With harmonic transition-state theory on optB88-vdW//rev-vdW-DF2, we obtain for *PFO → *PO + *F over Ru(0001) (remark: the same calculation in rev-vdW-DF2 missed its lab check on barriers) a log10 kf(200 °C) in s⁻¹ of 4.9, a log10 kf(300 °C) in s⁻¹ of 6.4, a log10 kf(400 °C) in s⁻¹ of 7.5 and a log10 of the reverse rate constant in s⁻¹ at 300 °C, per site at unit coverages of 6.9.
With harmonic transition-state theory on RPBE//rev-vdW-DF2, we obtain for the reaction Al(CH3)I2* → Al(CH3)I* + I* on Mo(111) a log10 kf(200 °C) in s⁻¹ of 11.6, a log10 kf(300 °C) in s⁻¹ of 11.7, a log10 kf(400 °C) in s⁻¹ of 11.7, a log10 of the reverse rate constant in s⁻¹ at 300 °C, per site at unit coverages of 7.0 and a log10 of the reactive sticking coefficient at 300 °C of 0.0.